Computed values

Crystal, Symmetry, System, Method, Remark, Result
Ba2Pt3PdGe4, P-4m2, "neutral germanium vacancy (site 3 of 3), supercell size: 30 atoms", DFT-PBEsol, -, density of states within about 0.4 eV of the Fermi level 0.482 states/eV per atom
Sc4PAsSb2, P2/m, "substitutional tin impurity at the arsenic site, site fraction 1/4", DFT-PBEsol, -, density of states within about 0.4 eV of the Fermi level 0.291 states/eV per atom
Nb3AlC2N2, P3m1, "neutral Al-on-Nb antisite (next to 1 C and 3 N), 32-atom cell", DFT-PBEsol, -, density of states within about 0.4 eV of the Fermi level 0.353 states/eV per atom
Cs2AuCdO, P-1, "neutral cadmium vacancy, supercell size: 30 atoms", DFT-PBEsol, -, density of states within about 0.4 eV of the Fermi level 0.205 states/eV per atom
Ti3PtC2, P6_3/mmc, -, HSEsol, -, density of states within about 0.4 eV of the Fermi level 0.405 states/eV per atom
Ba8Pd3Cu, R-3m, "In substituting for Pd, 1 in 6", vdW-DF3-opt2, -, density of states within about 0.4 eV of the Fermi level 0.884 states/eV per atom
PdBiSe, P3m1, -, DFT-r2SCAN, -, density of states within about 0.4 eV of the Fermi level 0.424 states/eV per atom
Ca2Pd3AuGa4, P-4m2, "neutral palladium vacancy (4-fold site), supercell size: 30 atoms", r2SCAN+SOC, -, density of states within about 0.4 eV of the Fermi level 0.464 states/eV per atom
TaNb2VN4, P-6m2, "neutral V vacancy, 32-atom cell", DFT-PBEsol, -, density of states within about 0.4 eV of the Fermi level 0.319 states/eV per atom; spin polarisation near the Fermi level 16.54 %; net spin moment of the cell 1.343 μB; largest spin moment on one atom 0.351 μB
Nb3W5, Im-3m, "neutral tungsten-on-niobium antisite defect, supercell size: 32 atoms", OFR2, -, density of states within about 0.4 eV of the Fermi level 0.501 states/eV per atom
TaW7, P-4m2, -, optB88-vdW, -, density of states within about 0.4 eV of the Fermi level 0.523 states/eV per atom
Pd6ZnIn5, C2/m, -, DFT-HSE06, -, density of states within about 0.4 eV of the Fermi level 0.273 states/eV per atom
Co4InAl3, Pmmm, -, DFT-PBEsol, -, density of states within about 0.4 eV of the Fermi level 0.591 states/eV per atom
Ta5Al3, Fmmm, "neutral tantalum vacancy (11-fold site), supercell size: 32 atoms", DFT-HSE06, -, density of states within about 0.4 eV of the Fermi level 0.398 states/eV per atom
Co5NiCu4, P3m1, "substitutional iridium impurity at the cobalt site (site 1 of 5), 6.67% Ir-doped", DFT-PBEsol, -, density of states within about 0.4 eV of the Fermi level 0.931 states/eV per atom; spin polarisation near the Fermi level -53.69 %; net spin moment of the cell 22.69 μB; largest spin moment on one atom 1.613 μB
BaGaGe, P6_3/mmc, "substitutional silicon impurity at the germanium site, 25% Si-doped", LAK, -, density of states within about 0.4 eV of the Fermi level 0.413 states/eV per atom
MoAl12, Im-3, "neutral aluminum-on-molybdenum antisite defect, supercell size: 52 atoms", optB88-vdW, -, density of states within about 0.4 eV of the Fermi level 0.307 states/eV per atom
Pd2GeSi, P4mm, "substitutional platinum impurity at the palladium site (10-fold site), site fraction 1/16", DFT-PBEsol, -, density of states within about 0.4 eV of the Fermi level 0.270 states/eV per atom
hexagonal Fe3Sn, -, "substitutional silicon impurity at the tin site, 16.7% Si-doped", DFT-HSE06, -, density of states within about 0.4 eV of the Fermi level 0.292 states/eV per atom; spin polarisation near the Fermi level -22.14 %; net spin moment of the cell 53.04 μB; largest spin moment on one atom 3.146 μB
SrAs3, C2/m, "substitutional germanium impurity at the arsenic site (6-fold site), 2.08% Ge-doped", DFT-r2SCAN, -, density of states within about 0.4 eV of the Fermi level 0.093 states/eV per atom
WAl12, Im-3, "substitutional vanadium impurity at the tungsten site, site fraction 1/4", DFT-PBEsol, doubtful, density of states within about 0.4 eV of the Fermi level 0.379 states/eV per atom
Ni3CuS8, R-3, "substitutional zinc impurity at the nickel site, site fraction 1/6", r2SCAN+rVV10, "doubtful: the cells may be in different spin or electronic states, so their differences needn't come from the stated change", density of states within about 0.4 eV of the Fermi level 0.271 states/eV per atom
Co7Al11Ge, P-1, distant dopant pair, DFT-HSE06, -, density of states within about 0.4 eV of the Fermi level 0.192 states/eV per atom
Ba4CaInAl5, P-6m2, "neutral Ba vacancy (14-fold site), 44-atom cell", MS0, -, density of states within about 0.4 eV of the Fermi level 0.617 states/eV per atom